V_O near the SiO2/Ge(001) interface (0.5 Å into the amorphous SiO2 from interface 1, total charge 0, reaction: Si-Ge + H2 → Si-H + H-Ge) was studied in DFT (r2SCAN) (remark: one path at one site in one model; an end point may not be fully relaxed; may include a change elsewhere in the stack; more than one step, with one saddle converged; the path dips below its start; the reactants have a lower arrangement; only H's modes are counted; not checked against measurements), where its zero-point energy correction to the forward activation energy, with hydrogen equals -0.043 eV, its zero-point energy correction to the forward activation energy, with deuterium equals -0.031 eV, its ΔZPE of the reverse barrier with hydrogen equals -0.053 eV, its ΔE_ZPE,rev (D) equals -0.037 eV, its reaction ZPE change, products minus reactants, with ¹H equals 0.009 eV and its zero-point vibrational energy (ZPVE) correction to the energy of reaction, deuterium case equals 0.007 eV.
N_O near the a-Al2O3/a-InGaZnO4 interface (0.6 Å deep in the a-InGaZnO4 layer measured from interface 2, bonded to 1 Al, 1 Ga and 1 In) was studied in hybrid DFT (HSE06) (remark: one site in one model; a metastable level; the glass itself may hold the carrier; includes a wider rearrangement of the stack; not converged with the cell's size; an unsure charge correction; its depth differs with its charge; this method missed its lab check), where its E(+5/+4) − E_V, with E_V of amorphous InGaZnO4 equals 1.95 eV, its E_c − E(+5/+4), amorphous InGaZnO4 equals 0.67 eV, its E(+5/+4) − E_V, with E_V of amorphous Al2O3 equals 1.83 eV, its E_c − E(+5/+4), amorphous Al2O3 equals 3.61 eV, its E(+4/+3) − E_V, with E_V of amorphous InGaZnO4 equals 2.55 eV and its E_c − E(+4/+3), amorphous InGaZnO4 equals 0.07 eV.
Mg on Si's site next to vanadium (V, which isn't a vacancy) on Si's site in 4H-SiC in P63mc (4H polytype, charge -1, Cs symmetry) was studied in DFT (r2SCAN) (remark: the structure may be metastable in r2SCAN), where its average Mg–C bond length over 4 bonds to the defect Mg equals 2.090 Å and its total magnetic moment (spin contribution) equals 0 μB.
A Rh atom occupying a Ge lattice site in argutite (GeO2) (total spin moment of 1 μB in the 0 charge state and 0 μB in the -1 charge state) was studied in DD-r2SCAN (remark: such values missed their lab check), where its emission FWHM at 0 K for electron capture in charge state 0 equals 0.59 eV and its emission linewidth at 0 K for hole capture by the -1 charge state equals 0.58 eV.
Within DFT-PBEsol, sphalerite-structure ZnO:Co (8.33 at.% of cations) (zero external stress, random alloy modelled by one Zn44Co4O48 SQS) (remark: not checked against measurements; a structure has almost no gap, so the k-mesh may be too coarse; an electronic state is unsure) is found to have a ΔE relative to wurtzite of 10.4 meV per formula unit.
Within TASK on r2SCAN+rVV10 geometries, 2H-WSe2 (space group P63/mmc) with S replacing 1% of the Se atoms (3.2×10²⁰ cm⁻³) (layered bulk, neutral dopants in a periodic supercell, undoped r2SCAN+rVV10 lattice parameters, without SOC) (remark: not checked against measurements) is found to have a number of free carriers each dopant contributes to the host bands of 0.00.
One impact of a neutral 50 eV Ar atom on clean monoclinic HfO2(-111) surface (polar angle 75° from the surface normal, flight line 1.67 Å from Hf 0.9 Å down from the top and 1.94 Å from O 0.4 Å down from the top, slab temperature 0 K, depth = distance below the highest host atom, negative if above) was studied in r2SCAN molecular dynamics (remark: one trajectory, not a mean), where its kinetic energy of the substrate at t = 25.9 fs equals 0.01 eV, its kinetic energy of the substrate at t = 30.1 fs equals 0.00 eV, its kinetic energy of the substrate at t = 55.3 fs equals 0.23 eV, its kinetic energy of the substrate at t = 61.4 fs equals 0.53 eV, its kinetic energy of the substrate at t = 77.2 fs equals 1.53 eV and its kinetic energy of the substrate at t = 107.4 fs equals 1.30 eV.
Within r2SCAN with HSE06 band edges, vanadium (V, which isn't a vacancy) on Mg's site in rutile MgF2 in P42/mnm (remark: less sure for a partly filled d or f shell; the host's gap may be too narrow; this method missed its lab check) is found to have a (+/0) thermodynamic transition level above the valence band edge of 4.96 eV and a donor ionization energy (+/0) of 4.50 eV.
Within harmonic transition-state theory on rev-vdW-DF2, chd(ads) → cyclo[CH2CHCHCHCHCH](ads) + H(ads) on Cl-precovered Mo(110) (8.0 Cl per nm²) (1.12 nm² cell, chd: 1,3-cyclohexadiene) (remark: this method missed its lab check on clean surfaces' barriers; the barrier may be too low, as DFT didn't follow the whole path; may be too fast, as any rise to the separated fragments isn't counted) is found to have a base-10 logarithm of the forward reaction rate constant in s⁻¹ at 200 °C of 0.9, a base-10 logarithm of the forward reaction rate constant in s⁻¹ at 300 °C of 2.8, a base-10 logarithm of the forward reaction rate constant in s⁻¹ at 400 °C of 4.2 and a base-10 logarithm of the reaction probability per incident gas molecule at 300 °C, if not blocked by the layer of -10.0.
F on O's site next to a vacancy of Ga in beta-Ga2O3 in C2/m (on the Ga site with 4 O neighbours at a mean 1.84 Å and the O site with 3 Ga neighbours at a mean 1.91 Å, net spin 3 μB at charge +1 and 2 μB at charge 0, in a metastable form at charge +1) was studied in hybrid DFT (HSE06) (remark: the carrier changes its orbital on the way; the host also self-traps holes; from an extrapolated curve; such barriers missed their lab check, and real ones can be far lower), where its E_b,p (classical, CC diagram, q = 0 before capture) equals 0.07 eV and its Marcus barrier for hole capture in charge state 0 equals 0.08 eV.
Br in place of one Ni atom 3.4 Å below the ferromagnetic Ni(100) surface was studied in rev-vdW-DF2 (remark: this method missed its lab check on pure metals), where its substitution energy with Br referenced to HBr(g) − ½ H2(g) and Ni to ferromagnetic bulk Ni equals 2.57 eV and its solute segregation energy (zero at the corresponding site 5.2 Å deep, negative where this site is more stable) equals 0.01 eV.
Within harmonic transition-state theory on r2SCAN+rVV10//rev-vdW-DF2, AlBrI3(ads) → AlBrI2(ads) + I(ads) on Al-terminated D023-ZrAl3(110) (remark: the same calculation in rev-vdW-DF2 missed its lab check on barriers; no saddle, as the path falls straight to the products) is found to have a base-10 logarithm of the forward reaction rate constant in s⁻¹ at 200 °C of 10.6, a base-10 logarithm of the forward reaction rate constant in s⁻¹ at 300 °C of 11.0, a base-10 logarithm of the forward reaction rate constant in s⁻¹ at 400 °C of 11.3 and a log10 of the reverse rate constant in s⁻¹ at 300 °C, per site at unit coverages of -1.4.
Within r2SCAN+rVV10, DEZ adsorbed on the clean Cu(110) surface (molecularly adsorbed at 0.93 per nm²) (remark: this method missed its lab check) is found to have a binding energy to the surface (negative if bound) of -2.02 eV.
An O atom (bonded to 3 In and 1 Zn; 2.65 Å from the defect) at an O vacancy holding two H (charge +2; as one H on metal and a hydroxyl; the missing O was bonded to 2 In and 1 Zn; nearest metals Zn at 1.9 Å, In at 2.3 Å, In at 2.5 Å, Zn at 2.7 Å and In at 3.4 Å) in a-InZnO (In:Zn = 5:1) was studied in DFT (r2SCAN) (remark: not checked against measurements; a learned potential made the glass; without the cell's charged background, about 0.2 eV higher per unit of positive charge; with the core hole its sign may differ), where its initial-state O 1s core-level binding energy shift relative to the O average in the defect-free film equals 0.09 eV and its O 1s binding energy shift in the initial-state approximation, relative to the same atom without the defect equals 0.06 eV.
SiH3SiHSiH3 adsorbed on silicon-terminated PtSi(011) (lattice axes b < a < c) with a precoverage of 6.3 Cl per nm² (surface cell area 1.58 nm²) was studied in r2SCAN+rVV10//rev-vdW-DF2 (remark: the same calculation in rev-vdW-DF2 missed its lab check on clean surfaces), where its ΔE_form (ref. SiH4(g) and H2(g)) equals 0.02 eV and its ΔΔE_ads vs. clean surface (positive = weaker binding) equals 1.30 eV.
Within rev-vdW-DF2, solid In(C9H16NO2)3 (C9H16NO2 has SMILES CCOCCN=C(C)C=C(C)[O-]) (hypothetical molecular crystal isostructural with its gallium counterpart, space group P21/c, 4 formula units per primitive cell) is found to have a density ρ of 1.362 g/cc and a lattice parameter along the unique axis of 8.659 Å.